Within r2SCAN+U, the copper tantalum oxide Cu3Ta7O19 in P-1 is found to have a crystallographic density D_x of 8.52 g/cc and a ΔE vs. competing phases of 18 meV per atom.
Within r2SCAN meta-GGA, the manganese niobium selenide MnNb3Se6 in P6_322 is found to have a crystallographic density D_x of 6.37 g/cc, a ΔE vs. competing phases of -10 meV per atom, a cohesive energy E_c of 4.82 eV atom⁻¹ and a total DOS at the Fermi energy of 0.36 per eV per atom.